compound, space group, case, theory, result
Fe6PtPd, P4/mmm, +2.4% shear strain between [100] and [001], EAM (force field), energy relative to the unstrained cell 1.829 meV/atom; shear stress 1.988 GPa
Ca2CuFeO4, "P4/mmm, No. 123", -, DFT (PBE), density of states within about 0.2 eV of the Fermi level 0.395 states/eV per atom; spin polarisation near the Fermi level -53.46 %; largest spin moment on one atom 2.616 μB
GaAl2N3, "Cm, No. 8", under biaxial strain of -1.5% in the (010) plane, DFT (PBEsol), electron effective mass 0.28 electron masses
La2TiMnS6, "Fm-3m, No. 225", -, HSE06 hybrid DFT, largest spin moment on one atom 4.015 μB
GeSi2O6, "C222, No. 21", +3.6% biaxial (100) strain at constant perpendicular cell length, MACE-MPA-0 (machine-learned potential), "energy relative to the unstrained cell 29.88 meV/atom; mean in-plane stress, positive in tension 8.416 GPa"
alpha-diniobium carbide, "Pnma, No. 62", under uniaxial strain of +0.8% in the [010] direction, vdW-DF-cx, "density of states within about 0.4 eV of the Fermi level 0.474 states/eV per atom; energy relative to the unstrained cell 1.112 meV/atom; uniaxial stress, positive in tension 2.861 GPa"
ordered Ba0.5Sr0.5Pt5, "P6/mmm, No. 191", -, DFT (PBE), formation energy -0.5 eV per atom
Ga5P3As2, R3m, -, GFN1-xTB (tight binding), volume 23 Å³ per atom